Simulation summary

When a neutral missing lead atom (site 5 of 5) in Pb5CdSe3Te3 (space group #25) (cell size N_atoms = 24) is calculated with HSE06, the calculated widest band gap in the vicinity of the Fermi level is 0.884 eV and the calculated E_gap (HOMO-LUMO) is 0.000 eV.
When a tin-on-tantalum substitution (site 1 of 2) in Ta2W2MoSi10 (space group #42) (substitution level 1/6) is calculated with mBEEF, the D(E) averaged from about 0.4 eV below to about 0.4 eV above EF is 0.175 states/eV per atom.
We ran PBEsol on a calcium-on-zirconium substitution in BaZrO3 (space group #140) (25% Ca substitution) and found that its cell spin magnetic moment is 2 Bohr magnetons and its maximum spin magnetic moment on a single atom is 0.281 Bohr magnetons.
When PdGeS2Se (space group #12) is calculated with r2SCAN+rVV10, the conduction-band effective mass is 0.40 m_0.
When Mg3Y3Ir2Au(10-10) (space group #189) (6.4 Å thick) is calculated with PBEsol, the work function is 3.3 eV.
We ran HSE06 on a neutral O interstitial in MgPt5Ag2 (space group C2/m) (32-atom cell, from the pure elements) (remark: doubtful: it includes the strain energy of another functional's geometry) and found that its E_form is 1.5 eV.
We ran PBEsol on a tin-on-lead substitution (next to 5 S and 1 Se) in Pb4S3Se (space group #65) (substitution level 1/16) and found that its substitution energy is 0.2 eV.
We ran MS-B86bl on the (11-20) surface of TiAuAl (space group P-6m2) (6.5 Å film) and found that its calculated Eg is 0.0 eV.
We ran HSE12s on Mg3Ag4Al (space group #139) and found that its D(E) averaged from about 0.4 eV below to about 0.4 eV above EF is 0.213 states/eV per atom.
We ran r2SCAN on Ba5Ca(101) (space group #123) (13.7 Å thick) and found that its D(E) averaged from about 0.2 eV below to about 0.2 eV above EF is 1.523 states/eV per atom.
We ran PET-OMAD-S (machine-learned potential) on Sn2Cd2PbSeTe4 (space group #65) and found that its θD from elastic constants is 185.8 K.
When an indium-on-tin substitution in Mg2ScSn (space group #123) (substitution level 1/8) is calculated with SOGGA, the D(E) averaged from about 0.4 eV below to about 0.4 eV above EF is 0.396 states/eV per atom.
When PtAg2(100) (space group #10) (6.9 Å thick) is calculated with r2SCAN+SOC, the work function is 4.8 eV.
We ran PET-OMat-S (machine-learned potential) on Co7Ag3 (space group #38) and found that its compression modulus is 124 GPa.
We ran PBEsol on a cobalt-on-iron substitution in Rb3FeO3 (space group #12) (substitution level 1/6) and found that its substitution energy is 1.2 eV.
When AuSnBi(11-20) (space group #156) (10.5 Å thick) is calculated with PBEsol, the surface energy per unit area is 0.6 J/m^2.